Calculated properties

Task: estimate the r²SCAN on r²SCAN+rVV10 geometries result for a Cl atom (in ClF; bonded to F) of reacted ClF3 (split into ClF2 (on Hf) and F (on Hf)) on non-crystalline HfO$_2$ carrying 6.7 fluorine atoms per nm² of surface (coverage 0.84 per nm²) (remark: one small patch, and a learned potential made the glass; the surface is metastable, as it has a lower form; other products may be lower).
Answer: Bader effective charge of chlorine in the ground state 0.37 e

Task: estimate the HSE06-D3(BJ)//r²SCAN+rVV10 with a CCSD(T) cluster correction result for the etch step (*O)3Si(OH) + HCl(g) → (*O)2SiCl(OH) + *OH (HCl breaking the Si-O back bond) on hydroxylated α-quartz SiO$_2$(10$\bar{1}$0) with 7.6 vicinal silanols nm⁻² (1.31 nm² cell) (remark: not checked against measurements).
Answer: adsorption energy E$_{ads}$ before reaction (negative = exothermic) -0.39 eV and energy of the product state with respect to the non-interacting reactants 1.22 eV

Q: What does RPBE//r²SCAN+rVV10 give for the reaction CH3* + H* → CH4(g) (recombinative desorption) at facing atoms of two dimer rows (Si-CH3 and Si-H) on Si(001) 2x1 (rest of the surface covered with H) (2.36 nm² cell) (remark: not checked against measurements)?
A: The energy of the separated products relative to the initial state is 1.75 eV, the ΔE$_r$ to the adsorbed state, before desorption is 1.83 eV and the ΔE for desorption of the volatile product is -0.08 eV.

Q: What does r²SCAN+rVV10 give for initially clean α-Al$_2$O$_3$(1$\bar{1}$02) after 1:2 replacement of oxygen by fluorine (0.8 O nm⁻² replaced) (1.22 nm² cell) (remark: from a provisional projection)?
A: The mean ICOHP for F-Al pairs where the added F binds to 3 Al is -3.48 eV and the ICOBI-derived mean bond order of F–Al bonds formed by added F having 3 Al in the first coordination shell is 0.26.

Task: estimate the harmonic transition-state theory on r²SCAN+rVV10//rev-vdW-DF2 result for SiH$_2$Cl$_2$(ads) → SiHCl$_2$(ads) + H(ads) on Mo$_3$Si(110) (Si termination, Br precoverage 7.4 nm⁻²) (1.35 nm² cell) (remark: the same calculation in rev-vdW-DF2 missed its lab check on clean surfaces' barriers; the saddle has no imaginary mode on a rigid slab; the layer rearranges into a higher form than its reference, and a lower one may exist).
Answer: log10 of the forward rate constant in s⁻¹ at 200 °C 0.0, log10 of the forward rate constant in s⁻¹ at 300 °C 2.0, log10 of the forward rate constant in s⁻¹ at 400 °C 3.4 and log₁₀ of the reaction probability per gas-surface collision at 300 °C, without blocking by the layer -11.3